## splitting of the SiF2-Si bond by F⁻ at a (100)-type edge atom of a water-solvated ten-atom silicon cage with dangling bonds saturated by hydrogen, extra explicit waters: 3, etchant: 1 M, mechanism: associative
ωB97M-V/C-PCM//B3LYP-D4 results
remark: this method missed its lab check
Gibbs energy of the reactant complex relative to the separated reactants (25 °C): 42.1 kJ/mol
Gibbs energy of the first intermediate relative to the separated reactants (adduct, 25 °C): -12.3 kJ/mol
Gibbs energy of the second transition state relative to the separated reactants (Si-O forms and Si-Si breaks, 25 °C): 26.0 kJ/mol
Gibbs energy of the second intermediate relative to the separated reactants (with the bond broken and a new group on the center, 25 °C): 13.5 kJ/mol
Gibbs energy of the third transition state relative to the separated reactants (H transfer, 25 °C): 15.0 kJ/mol
Gibbs energy of the product complex relative to the separated reactants (25 °C): -114.8 kJ/mol

## polar Pca2₁ phase of HfO2 with 6.25 cat.% Y and 6.25 cat.% Nb, (001) layer biaxially strained by 0%, one Hf28Y2Nb2O64 quasirandom cell, no configurational averaging
r²SCAN+rVV10 results
effective coordination number of Y: 6.8
mean bond length of Y: 2.257 Å
effective coordination number of Hf: 6.7
mean bond length of Hf: 2.131 Å
effective coordination number of Nb: 6.5
mean bond length of Nb: 2.045 Å

## amorphous multicomponent oxide with In, Ga and Zn cations in a mole ratio of 2:1:1, O atom (neighbours Zn at 1.94 Å (which has 3 O), Zn at 1.96 Å (4 O), In at 2.16 Å (3 O), In at 2.17 Å (5 O); 2.89 Å from the defect) at an O vacancy holding one H (charge -1; as H on metal; the missing O was bonded to 3 In and 1 Zn; nearest metals Zn at 1.8 Å, In at 2.2 Å, In at 2.7 Å, In at 2.8 Å and In at 3.4 Å)
r²SCAN results
remark: not checked against measurements; a learned potential made the glass; it may ionize in a larger cell; metals trap two of the electrons, and in HSE06 such forms are almost never as stable as charge +1; without the cell's charged background, about 0.2 eV higher per unit of positive charge; with the core hole its sign may differ
initial-state O 1s binding-energy shift (relative to its element's mean in the defect-free film): 0.66 eV
initial-state O 1s binding-energy shift (relative to the same atom without the defect): 1.15 eV

## dissociation of adsorbed SiF3 into SiF2* and F* on Si-terminated NiSi2(111)
rev-vdW-DF2 results
remark: not checked against measurements
reaction energy (each species adsorbed separately): 0.36 eV

## acid dissociation [Cu(NH2OH)(H2O)5]²⁺ ⇌ [Cu(NH2OH)(OH)(H2O)3]⁺ + H2O + H⁺ in water, ligand, in any protonation state: hydroxylamine
PBE0-D3(BJ)/SMD//B3LYP-D4 with 12 explicit outer waters results
remark: the same calculation in ωB97M-V/SMD missed its lab check; the method's mean absolute error on like measurements is 2.2 log units
pKa at 25 °C: 3.6

## an isolated pair of neutral Ne and Ca atoms, lowest electronic state found, spin-unrestricted
scalar-relativistic PBE0 results
remark: unlike r2SCAN's
net number of unpaired spins (0.8 Å apart): 0.00

## amorphous In-Zn-O with In:Zn = 1:1, In atom (bonded to 6 O at 2.09 to 2.26 Å), pristine, quenched model 2
r²SCAN results
remark: such values missed their lab check, which had only other elements; a learned potential made the glass
quadrupole coupling C_Q of ¹¹⁵In: 141 MHz
field-gradient asymmetry η: 0.85

## gaseous CoFCl2, name: dichlorofluorocobalt
binary-encounter-Bethe (BEB) theory on Hartree-Fock orbitals with an ωB97M-V threshold results
remark: not checked against measurements; Hartree-Fock's electronic state may differ from DFT's
total electron-impact ionization cross section at 12 eV: 0.0103 Å²
total electron-impact ionization cross section at 15 eV: 0.559 Å²
total electron-impact ionization cross section at 20 eV: 2.52 Å²
total electron-impact ionization cross section at 30 eV: 5.45 Å²
total electron-impact ionization cross section at 50 eV: 8.16 Å²
total electron-impact ionization cross section at 70 eV: 8.93 Å²

## electron-attachment-induced cleavage of vapor-phase NiI(NH2) into neutral Ni(NH2) and the atomic iodine anion
ωB97M-V//ωB97X-D3(BJ) results
remark: not checked against measurements
thermochemical threshold energy at 0 K: -0.02 eV

## GeO2 on Ge(111), mean line of the regular Ge atoms inside the amorphous GeO2 in a stack
PBEsol on HSE06 geometries results
remark: one small model of the interface
standard deviation over atoms of the initial-state Ge 2p shift: 0.13 eV

## a free-standing (111) film of 5 cation layers cut from polar orthorhombic (Pca21) Hf0.5Zr0.5O2, polar axis c, Hf and Zr in alternate planes, at -1.5% biaxial strain, with 1 × (OH⁻ added on the positive face and H⁺ added on the negative face) per 44 Å² cell
LDA on r²SCAN+rVV10 geometries results
remark: not checked against measurements
surface energy (mean of both faces, relative to the equally strained crystal and free H2O at 0 K): 1.05 J/m²
energy relative to the bulk monoclinic (P21/c) phase without strain and free H2O at 0 K: 327.7 meV per cation
energy of the equally strained crystal that it was cut from relative to the bulk monoclinic (P21/c) phase without strain: 40.3 meV per cation
energy change from the bare film (per pair of charges put on the faces, taking up H2O, negative if favorable): -2.791 eV

## (CH3)2AlCl adsorbed on unterminated TiN(100), molecularly adsorbed at 0.86 per nm²
vdW-DF2 results
shortest bond from adsorbate Cl to surface Ti: 2.65 Å

## MgO (Fm-3m), Sn on Mg's site, with the pure elements as reservoirs
r²SCAN with HSE06 band edges results
remark: an unsure finite-size correction; not checked against measurements
formation energy with Fermi level in mid gap: 4.73 eV
most stable charge with Fermi level in mid gap: 2 e

## CH2OH* → HCHO* + H* on Al/Ir-terminated IrAl(110)
rev-vdW-DF2 results
remark: not checked against measurements
reaction energy (each species adsorbed separately): -0.36 eV

## α-cristobalite SiO2(101) with 4.9 Si-H per nm², etch step (*O)3SiH + HF(g) + NH3(g) → (*O)2SiHF + *OH + NH3(g) (HF breaking the Si-O back bond, with NH3 as the proton's relay), lateral cell size: 1.63 nm²
HSE06-D3(BJ)//r²SCAN+rVV10 results
remark: r2SCAN+rVV10 missed its lab check on barriers; a higher saddle may lie on the way; the saddle covers only a later part of the step
activation barrier (from the adsorbed state): 0.58 eV
transition-state energy (relative to the separated reactants): -0.33 eV

## clean C54-TiSi2(001) slab, surface Ti atom (bonded to 8 Si, and to O of the adsorbate; level with the adsorbate-free surface's top heavy atom) beside intact adsorbed H2O2, coverage 0.64 × 10¹⁴ cm⁻²
PBEsol ΔSCF on r²SCAN+rVV10 geometries results
remark: its lab check passed, but had no case like this; the thin slab distorts; the surface is metastable, as it has a lower form; its calibration, in a metal, may not carry over; at best metastable, as a reacted form is lower
core-level Ti 2p3/2 binding energy (from the Fermi level, calibrated to one measured line): 453.93 eV

## AlP (F-43m), Tl on Al's site at the intrinsic stacking fault on (111), charge 0
r²SCAN (VASP) results
remark: not checked against measurements; no larger than its uncertainty
change in the fault energy per 1% of sites (of the Al sites, estimated for a dilute random solution): 0.2 mJ/m²

## gaseous MgCp(NHMe)⁻, doublet, anion of: (cyclopentadienyl)(methylamido)magnesium
ωB97X-D3(BJ) results
remark: the ion is at best metastable
Hirshfeld charge on the Mg atom: 0.07 e
Hirshfeld charge on the cyclopentadienyl ligand: -0.56 e
Hirshfeld charge on the methylamido ligand: -0.50 e
Hirshfeld spin population on the Mg atom: 0.75
Hirshfeld spin population on the cyclopentadienyl ligand: 0.16
Hirshfeld spin population on the methylamido ligand: 0.08

## NH2/Si(110):H, with each top-layer Si bonded to a single H, molecularly adsorbed at 0.80 per nm²
rev-vdW-DF2//r²SCAN+rVV10 results
remark: not checked against measurements; at best metastable, as a reacted form is lower in r2SCAN+rVV10; a bond of the surface opens
adsorption energy (negative if bound): -1.53 eV

## Si36O75H6 model of amorphous SiO2 with a 1:6 OH-to-Si ratio, one H2O molecule, passing through a ring of 7 Si and 7 O at one periodic cell's bottleneck, centred 2.04 Å from the nearest atom of the undisturbed structure, closest contact 1.97 Å between H of the gas and O of the glass
PBE0-D3(BJ) on r²SCAN+rVV10 geometries results
remark: not checked against measurements; the glass is a bond-switching model
barrier to permeation (highest point of the easiest path through the glass, relative to the free gas): 0.20 eV
barrier to diffusion (highest point of the easiest path through the glass, relative to the lowest site): 0.89 eV

## gas-phase dissociative electron attachment e⁻ + Si(OH)3(OEt) → Si(OH)3 + OEt⁻
B2GP-PLYP-D3(BJ)//ωB97X-D3(BJ) results
remark: not checked against measurements
thermochemical threshold energy at 0 K: 3.68 eV

## bare a-InGaZnO4, O atom (bonded to O, In and Zn of the surface) of adsorbed atomic O, coverage 0.86 × 10¹⁴ cm⁻²
r²SCAN on r²SCAN+rVV10 geometries results
remark: one small patch, and a learned potential made the glass; a bond of the surface opens
Bader charge of O (ground state): -0.67 e

## Langmuir–Hinshelwood step cyclo[C(CC)CCHCHCHCH](a) + O(a) → cyclo[C(CC)CCCHCHCH](a) + OH(a) over Ru(10-15)
harmonic transition-state theory on RPBE//rev-vdW-DF2 results
log10 of the forward rate constant in s⁻¹ (200 °C, per site at unit coverages): -5.8
log10 of the forward rate constant in s⁻¹ (300 °C, per site at unit coverages): -2.4
log10 of the forward rate constant in s⁻¹ (400 °C, per site at unit coverages): -0.1
log10 of the backward rate constant in s⁻¹ (300 °C, per site at unit coverages): 0.1

## initially bare monoclinic HfO2(-111), after adsorbing 6.9 HCl per nm², removal of one surface atom as H2O(g), 1.31 nm² cell
HSE06//r²SCAN+rVV10 results
remark: not checked against measurements; a rebuilt layer, which a real surface needn't reach; an upper bound
removal energy (at the easiest site found, with any ligands taken from the surface): 1.12 eV